First-principles data

(013) ScZnAg₂F₇ surface (No. 44) by r²SCAN -> surface energy γ 0.5 J/m²